- amorphous HfO2 with 6.7 OH per nm², tetraisopropoxohafnium adsorbed on a full inhibitor layer of aniline (bound by aniline + OH* → C6H6N* + H2O; 4.2 per nm²), 1.19 nm² cell: transition-state theory on r²SCAN+rVV10 (remark: not checked against measurements; crowded by its periodic images; one patch of a glass that a learned potential made; with estimated vibrations) activation energy for molecular desorption from the Arrhenius equation at 250 °C 0.94 eV, log10(ν$_{des}$ / s⁻¹) for desorption of the intact molecule at 250 °C 19.9, lg(k$_{des}$/s⁻¹), molecular desorption, T = 150 °C 8.6, lg(k$_{des}$/s⁻¹), molecular desorption, T = 250 °C 10.8, lg(k$_{des}$/s⁻¹), molecular desorption, T = 350 °C 12.3
- bare TiN(100), reaction [C5H8N]* + Ru(EtCp)2 → EtCp* + [C5H8N]Ru(EtCp)* (Ru(EtCp)2 = bis(ethylcyclopentadienyl)ruthenium) at a full inhibitor layer of pentanenitrile (bound by BuCN → C5H8N* + ½ H2; 2.8 per nm²), less one molecule per cell,, 1.78 nm² cell, gas at 10 Pa: transition-state theory on rev-vdW-DF2//r²SCAN+rVV10 (remark: not checked against measurements; from a constrained structure, not a true saddle; its electronic state is in doubt; the constraint may raise the top; with estimated vibrations) log10 of the site-normalised net rate (s⁻¹) at 150 °C, parallel reactions not considered -21.8, log10 of the site-normalised net rate (s⁻¹) at 250 °C, parallel reactions not considered -17.8, log10 of the site-normalised net rate (s⁻¹) at 350 °C, parallel reactions not considered -15.5
- clean W(110) surface, tetrakis(dimethylamido)hafnium adsorbed on a full inhibitor layer of diethyl disulfide (bound by Et2S2 → 2 C2H5S*; 2.7 per nm²), less one molecule per cell,, A = 1.48 nm² per cell: r²SCAN+rVV10 (remark: not checked against measurements) adsorption energy for molecular (undissociated) adsorption, negative if favorable -0.91 eV
- clean Ru(0001) surface, reaction [C8H17S]* + RuO4 → [C8H17S]ORuO3* at a full inhibitor layer of 1-octanethiol (bound by OctSH → C8H17S* + ½ H2; 5.7 per nm²), surface cell area 1.57 nm², p = 10 Pa: transition-state theory on r²SCAN+rVV10 (remark: not checked against measurements; from a constrained structure, not a true saddle; other bonds change too; the adsorbed precursor is ionized, so this holds only at about one per cell; the top may be a constrained point on the way into the layer; with estimated vibrations) log10 of the site-normalised net rate (s⁻¹) at 150 °C, parallel reactions not considered -2.0, log10 of the site-normalised net rate (s⁻¹) at 250 °C, parallel reactions not considered -1.5, log10 of the site-normalised net rate (s⁻¹) at 350 °C, parallel reactions not considered -1.1
- methylated a-SiO$_2$ (SiOCH model) with 2.8 Si-CH$_3$ and 1.4 OH per nm², reaction [C7H17NO2Si]H* + Ru(EtCp)2 → [C7H17NO2Si]Ru(EtCp)* + EtCpH (Ru(EtCp)2 = bis(ethylcyclopentadienyl)ruthenium) at a full inhibitor layer of (3-aminopropyl)triethoxysilane (bound by APTES + H* → SiC7H18NO2* + C2H6O; 0.7 per nm²), A = 1.45 nm² per cell: r²SCAN+rVV10 (remark: an unconfirmed saddle; one patch of a glass that a learned potential made; the slab may have a lower form) Bader net atomic charge of the reacting N at the saddle point -1.05 e, Bader net atomic charge of the reacting H at the saddle point 0.28 e, Bader net atomic charge of the reacting Ru at the saddle point 0.80 e, Bader net atomic charge of the reacting C at the saddle point -0.13 e